{"compound": "Fr4HgP2", "space_group": "R-3m", "method": "r2SCAN+rVV10", "formation energy [eV/atom]": -0.44}